[r2SCAN meta-GGA] Al₂Co₃Ti (No. 51): density of states within about 0.4 eV of the Fermi level = 0.339 states/eV per atom, spin polarisation near the Fermi level = 50.20 %, largest spin moment on one atom = 0.766 μB
[r²SCAN+rVV10] (001)-oriented NbLuO₄ surface (No. 13), thickness t = 7.8 Å: electron affinity = 3.71 eV
[PBE+D3(BJ)] CdCl₂ (No. 166), isolated sheet, 4 ML: mean distance to the nearest neighbour = 2.653 Å, height between the outermost atoms = 20.51 Å, mean spacing of the layers = 5.869 Å
[DFT-LDA] (010)-oriented Zn₂CdMgS₄ surface (No. 8), thickness t = 5.9 Å (remark: doubtful: it includes the strain energy of another functional's geometry): surface energy = 0.68 J/m²
[r2SCAN meta-GGA] (0001)-oriented hcp Pd surface (No. 194), thickness t = 11.4 Å: density of states within about 0.2 eV of the Fermi level = 2.087 states/eV per atom
[DFT-LDA] SnCuS₂ (No. 99), isolated sheet, 2 ML (remark: doubtful): density of states within about 0.2 eV of the Fermi level = 0.419 states/eV per atom
[HSEsol] (112̄0)-oriented Al₅P₃As₂ surface (No. 160), thickness t = 5.9 Å (remark: doubtful: the step to a band edge, which was taken from another method's bands, may not hold here): theoretical band gap = 0.90 eV
[PET-OMat-S (machine-learned potential)] Pd2GeSi (Pmn21): formation energy = -0.48 eV per atom
[WC] cubic Laves phase Cu₂Mg: density of states within about 0.4 eV of the Fermi level = 0.402 states/eV per atom
[HSE03] Al₃ScN₄ (No. 156): theoretical band gap = 4.13 eV
[GGA-PBEsol] NiPd₂RuGe₂ (No. 115), iron substitutional on palladium, site fraction 1/8: density of states within about 0.4 eV of the Fermi level = 0.669 states/eV per atom, spin polarisation near the Fermi level = -15.18 %, net spin moment of the cell = 4.069 μB, largest spin moment on one atom = 2.785 μB
[GGA-PBE] NbTi₂N₃ (No. 164), sulfur substitutional on nitrogen (next to 6 Ti), site fraction 1/12: lattice constant a = 3.088 Å, lattice constant c = 7.599 Å, mean distance from the doped site to its 6 nearest neighbours = 2.375 Å, change in volume per atom = 4.615 %
[GGA-PBEsol] Al₂Zr₄CO (No. 164): density of states within about 0.4 eV of the Fermi level = 0.454 states/eV per atom
[r2SCAN meta-GGA] 4H-BaRuO3 (P63/mmc), Zr substituting for Ru, 1 in 8 (remark: doubtful: it includes the strain energy of another functional's geometry): substitution energy = -7.10 eV
[SevenNet-l3i5 (machine-learned potential)] (100)-oriented CuAgAs₂S₂ surface (No. 31), thickness t = 5.8 Å: surface energy = 0.27 J/m²
[GGA-PBEsol] Cd₂SrBaNa₄Sb₄ (No. 6): formation energy = -0.62 eV per atom
[DFT-LDA] (112̄0)-oriented VNbC surface (No. 156), thickness t = 4.5 Å: density of states within about 0.2 eV of the Fermi level = 0.906 states/eV per atom
[r2SCAN meta-GGA] tetragonal ZrOS (No. 129), neutral sulfur vacancy, 48-atom supercell, referenced to the pure elements: formation energy = 3.25 eV
[r2SCAN meta-GGA] NbZrC₂ (No. 166), neutral niobium vacancy, 28-atom supercell: density of states within about 0.4 eV of the Fermi level = 0.240 states/eV per atom
[rev-vdW-DF2] Ge2PBr (Pmn21), sheet, 2 layers: cleavage energy = 0.28 J/m²
[PBE0@PBE] SnSSe (No. 164), isolated sheet, 2 ML: electron affinity = 4.62 eV
[PET-OMAD-S (machine-learned potential)] ZnCd₂Se₃ (No. 119): volume = 26.1 Å³ per atom
[r²SCAN+rVV10] (001)-oriented CrB-type NiB surface, thickness t = 10.4 Å: theoretical band gap = 0.00 eV [measured: bulk NiB (Cmcm): band gap = 0 eV (metallic, no gap)]
[GGA-PBEsol] PtNiSi2 (Pmn21), (100) surface, 7.0 Å film: work function = 4.80 eV